Calculated properties

amorphous form of Ga$_{2}$O$_{3}$, O atom (bonded to 4 Ga; to 3 Ga without the defect; 2.76 Å from the defect) at an O vacancy (charge +2; the missing O was bonded to 3 Ga; nearest metals Ga at 1.7 Å, Ga at 2.0 Å, Ga at 2.0 Å, Ga at 3.0 Å and Ga at 3.5 Å) by r2SCAN meta-GGA (remark: such values missed their lab check; a learned potential made the glass; includes a lasting rearrangement of the glass) -> C_Q (e²qQ/h) of ¹⁷O -3.53 MHz, quadrupolar asymmetry parameter η$_{Q}$ 0.39